formula	system	functional	remark	result
the second transition state in the aqueous oxidation of the Ge-Si bond of GeH(SiH3)F-SiH3 (a cluster model of SiGe) by HO2⁻	3 further explicit waters, etchant at 1 mol/L, multistep oxidation; at this point: Si-O forms and Ge-O breaks	B3LYP-D4/C-PCM	the vibrations don't confirm a saddle	Ge-Si distance (bond to the leaving group) 2.397 Å; magnitude of the imaginary frequency 15 cm-1
transition state 2 of the aqueous-phase GeH2(SiH3)-SiH3 + NH3 reaction (Ge–Si scission, cluster model of SiGe)	3 further explicit waters, etchant at 1 mol/L, direct path with no adduct; at this point: 2 H transfers	B3LYP-D4/C-PCM	-	Ge-Si distance (bond to the leaving group) 4.068 Å; magnitude of the imaginary frequency 1290 cm-1
the first intermediate in the aqueous oxidation of the Ge-Si bond of Ge(OSiH3)3-SiH3 (a cluster model of SiGe under its native oxide) by peracetic acid	3 further explicit waters, etchant at 1 mol/L, multistep oxidation; at this point: with the bond whole	B3LYP-D4/C-PCM	-	Ge-Si distance (bond to the leaving group) 2.829 Å
first intermediate in the aqueous oxidation of the Ge-Si bond of Ge(OH)3-SiH3 (a cluster model of SiGe) by HO2⁻	3 further explicit waters, etchant at 1 mol/L, multistep oxidation; at this point: with the bond whole	B3LYP-D4/C-PCM	-	Ge-Si distance (bond to the leaving group) 2.442 Å
second transition state for Ge–Si bond cleavage by aqueous F⁻ in the SiGe cluster model Ge(SiH3)(OH)2-SiH3	no further explicit waters, etchant at 1 mol/L, associative path; at this point: Ge-Si breaks	B3LYP-D4/C-PCM	-	Ge-Si distance (bond to the leaving group) 3.694 Å; magnitude of the imaginary frequency 42 cm-1
GeHF2-SiH3 in water	starting structure, before any attack on the bond at the dash	B3LYP-D4/C-PCM	-	Ge-Si distance (bond to the leaving group) 2.399 Å
INT2 for Ge–Si bond cleavage in Ge(OH)3-SiH3 (SiGe cluster model) by aqueous OH⁻	3 further explicit waters, etchant at 1 mol/L, associative path; at this point: with the bond broken and a new group on the center	B3LYP-D4/C-PCM	-	Ge-Si distance (bond to the leaving group) 4.202 Å
second intermediate in the aqueous oxidation of the Ge-Si bond of Ge(SiH3)(OH)2-SiH3 (a cluster model of SiGe) by HO2⁻	2 further explicit waters, etchant at 1 mol/L, multistep oxidation; at this point: with the bond whole	B3LYP-D4/C-PCM	-	Ge-Si distance (bond to the leaving group) 2.692 Å
GeH(SiH3)F-SiH3 cluster model of SiGe at the third transition state of germanium–silicon bond scission by HF2⁻ in water	3 further explicit waters, etchant at 1 mol/L, associative path; at this point: Ge-F forms and 2 H transfers	B3LYP-D4/C-PCM	-	Ge-Si distance (bond to the leaving group) 3.800 Å; magnitude of the imaginary frequency 118 cm-1; Ge-F distance (forming bond) 2.457 Å; angle between the forming bond and the bond to the leaving group 87 degrees
first transition state (TS1) in the aqueous reaction of F⁻ with Ge(OH)3-SiH3 (SiGe model cluster, Ge-Si scission)	3 further explicit waters, etchant at 1 mol/L, associative path; at this point: Ge-F forms	B3LYP-D4/C-PCM	-	Ge-Si distance (bond to the leaving group) 2.375 Å; magnitude of the imaginary frequency 71 cm-1; Ge-F distance (forming bond) 2.468 Å; angle between the forming bond and the bond to the leaving group 73 degrees
Ge-Si scission intermediate (SiGe model cluster: Ge(SiH3)(OH)2-SiH3, etchant: NH3, solvent: water)	3 further explicit waters, etchant at 1 mol/L, direct path with no adduct; at this point: with the bond broken and a new group on the center	B3LYP-D4/C-PCM	-	Ge-Si distance (bond to the leaving group) 4.126 Å; Ge-N distance (new bond) 1.972 Å; angle between the new bond and the bond to the leaving group 122 degrees
third intermediate in the aqueous oxidation of the Ge-Si bond of Ge(SiH3)(OH)2-SiH3 (a cluster model of SiGe) by HO2⁻	3 further explicit waters, etchant at 1 mol/L, multistep oxidation; at this point: with the bond broken and nothing in its place	B3LYP-D4/C-PCM	-	Ge-Si distance (bond to the leaving group) 5.023 Å